| Crystal | System | Theory | Remark | Result |
|---|---|---|---|---|
| amorphous gallium zinc oxide with an atomic Ga:Zn ratio of 5:1 | O atom (bonded to 3 Ga at 1.85 to 1.92 Å), defect-free, quenched sample 5 | r2SCAN with semicore states | such values missed their lab check; a learned potential made the glass | ¹⁷O C_Q 5.27 MHz |
| β-Si3N4(0001) surface with 6.0 NH2/nm² and 6.0 NH/nm² | reaction N-H* + AlMe2Cl → N-AlMe2* + HCl (first ligand exchange), 1.50 nm² cell | RPBE//r2SCAN+rVV10 | not checked against measurements | reactant adsorption energy (negative if bound) -0.81 eV; reaction energy after byproduct desorption, relative to the separated reactants 0.83 eV; final-state energy with the by-product desorbed, referenced to the isolated reactants (best site found) 1.18 eV; reaction energy from isolated reactants to adsorbed products (before desorption) 0.85 eV; E_des of the gas-phase product -0.02 eV |
| gaseous GaCp | name: (cyclopentadienyl)gallium | G0W0@ωB97X-D3(BJ)//ωB97X-D3(BJ) | not checked against measurements | binding energy of the occupied level numbered 2 from the HOMO, degenerate sets counted once 9.1 eV; binding energy of the occupied level numbered 3 from the HOMO, degenerate sets counted once 13.1 eV; binding energy of the occupied level numbered 4 from the HOMO, degenerate sets counted once 13.7 eV; binding energy of the occupied level numbered 5 from the HOMO, degenerate sets counted once 14.4 eV; binding energy of the occupied level numbered 6 from the HOMO, degenerate sets counted once 17.5 eV; binding energy of the occupied level numbered 7 from the HOMO, degenerate sets counted once 18.0 eV |
| the reaction Cu(dmap)2* → Cu(CH3N(CH3)CH2CH(CH2)O)(dmap)* + H* on Al-terminated θ-CuAl2(001) precovered with 3.8 CH3 per nm² | 1.83 nm² cell, dmap: 1-dimethylamino-2-propoxide | harmonic transition-state theory on optB88-vdW//rev-vdW-DF2 | the same calculation in rev-vdW-DF2 missed its lab check on clean surfaces' barriers; the surface itself rearranges; the layer rearranges into a higher form than its reference, and a lower one may exist; a pose with a barely broken bond is lower; an adsorbed state may be short-lived; the search may have missed a lower arrangement of the layer; may be too fast, as any rise to the separated fragments isn't counted | 200 °C forward rate constant, log10(k/s⁻¹) -1.7; 300 °C forward rate constant, log10(k/s⁻¹) 0.8; 400 °C forward rate constant, log10(k/s⁻¹) 2.6 |
| gaseous Ga(NEt2) | name: (diethylamido)gallium | binary-encounter-Bethe (BEB) theory on G0W0 levels//ωB97X-D3(BJ) | not checked against measurements | energy of the electron-impact ionisation cross-section maximum 72 eV |
| (Ga, V) co-doped monoclinic ZrO2 (P21/c) with 9.38% Ga and 9.38% V on the cation sites | stress-free, one quasi-random Zr26Ga3V3O64 cell | r2SCAN+rVV10 | not checked against measurements | Hill-averaged bulk modulus 189 GPa; G_VRH 77 GPa |
| the reactant complex of the gas-phase protolysis Ir(CH2CHCHCH2)Cp + HCOOH → Ir(CH2CHCHCH2)(HCOO) + CpH | singlet | ωB97X-D3(BJ) | - | entropy change from the isolated reactants at 298 K and 1 bar -153.0 J/(mol K); net Hirshfeld charge on the first reactant moiety 0.08 e |
| (101)-oriented alpha-cristobalite SiO2 with 4.9 Q3 Si-OH surface sites per nm² | band of the O-H stretch of hydrogen-bonded OH bonded to Si (the 2nd highest in wavenumber of 3 such; one mode per cell) at the reacting site after the step O-H* + Si(nPr)(OMe)3 → O-Si(OMe)3* + C3H8, 1.6 nm² cell | rev-vdW-DF2 | the product may have lower forms | bond length averaged over the stretching bonds 0.984 Å |